crystal; space group; system; method; remark; result
β-Si3N4; P63/m; Sn on Si's site, charge 0, atom: N with 3 Si at 1.75 to 1.76 Å, 3.0 Å from the defect; PBEsol ΔSCF on r2SCAN geometries; such values missed their lab check; "nitrogen 1s core-electron binding energy minus its value at the same site in the defect-free lattice 0.23 eV; N 1s BE shift referenced to the mean over N sites in the pristine host 0.33 eV"
gas-phase electron-impact dissociative ionization e + SiOCl → SiCl⁺ + O + 2e; -; -; r2SCAN-D4//ωB97X-D3(BJ); not checked against measurements; thermochemical reaction threshold ΔE(0 K) 13.30 eV
reduced-density amorphous InGaZnO4 (ρ = 5.53 g cm⁻³); -; In atom (bonded to 5 O at 2.09 to 2.42 Å), defect-free, melt-quenched sample 2; r2SCAN; "such values missed their lab check, which had only other elements; a learned potential made the glass"; "¹¹⁵In NMR quadrupolar coupling parameter C_Q -205 MHz; EFG tensor asymmetry 0.43"
(110)-oriented HfSi surface; Pnma; outer planes as cut: Si/Hf/Hf/Si at depths of 0.0/0.4/0.9/1.4 Å, axes: 6.9 × 3.8 × 5.2 Å; optB88-vdW//rev-vdW-DF2; not checked against measurements; surface energy per unit area 1.91 J m⁻²
gas-phase reaction BH3 → BH + H2; -; -; CCSD(T)//ωB97M-V; not checked against measurements; ΔH^‡(298 K), single step 343.8 kJ mol⁻¹
a-HfO2/a-InGa3Zn2O8 interface with a nearby oxygen vacancy; -; 0.2 Å into the amorphous HfO2 from interface 1, total charge 0, reaction: the O vacancy + H2 → 2 H on its cations; HISS; "one path at one site in one model; may include a change elsewhere in the stack; the products have a lower arrangement; not checked against measurements"; reverse reaction barrier 1.16 eV
tetragonal (P42/nmc) Hf0.5Zr0.5O2 with Y on 12.5% of the cation sites and W on 6.25% of the cation sites; -; stress-free, one quasi-random Hf13Zr13Y4W2O64 cell; HSE06; "not checked against measurements; the tetragonal cell is distorted, and is tetragonal only on average"; "smallest of the three pseudocubic lattice parameters 5.076 Å; intermediate-length cell edge in the pseudocubic setting 5.142 Å; long-axis lattice parameter of the pseudocubic cell 5.306 Å"
gaseous Ru(OAc)⁺; -; triplet, cation of: (acetato)ruthenium; r2SCAN-D4//ωB97X-D3(BJ); -; electronic spin-state splitting E_quintet − E_triplet 0.30 eV